Calculated properties

Q: What does vdW-DF2 give for LuK<sub>2</sub>RbBr<sub>6</sub> (No. 146)?
A: The electron effective mass is 0.37 electron masses.